{"formula": "InCl₃", "sg": "C2/m", "xc": "HSE06", "computed bandgap energy [eV]": 4.8}
{"formula": "Tl2GeF6", "sg": "P-3m1", "xc": "r2SCAN+rVV10", "computed bandgap energy [eV]": 5.2}